Simulation summary

Calculations on TaCoNiGa in P4/nmm with HSE12s (remark: doubtful: it includes the strain energy of another functional's geometry) yield an energy relative to the F-43m order of -408.6 meV/atom.

Calculations on tetragonal ordered Sn$_{0.5}$Si$_{0.5}$O$_{2}$ in P4$_{1}$22, tetragonal with OFR2 yield an energy relative to the F-43m order of 25.02 meV/atom.

Calculations on tetragonal VMnFeMg in P4/nmm, tetragonal with DFT (LDA) (remark: doubtful: it includes the strain energy of another functional's geometry) yield an energy relative to the F-43m order of -133.8 meV/atom.

Calculations on NaCaIrH6 in P42/mmc with HSEsol (remark: doubtful: it includes the strain energy of another functional's geometry) yield an energy relative to the F-43m order of 6.108 meV/atom.

With hybrid DFT (HSE06), we obtain for CsRbSnI6 in P42/mmc (remark: doubtful: it includes the strain energy of another functional's geometry) an energy relative to the F-43m order of -0.561 meV/atom.

Calculations on cubic IrRhZnAl in P$\bar{4}$3m, cubic with rev-vdW-DF2 (remark: doubtful: it includes the strain energy of another functional's geometry) yield an energy relative to the F-43m order of -7.149 meV/atom.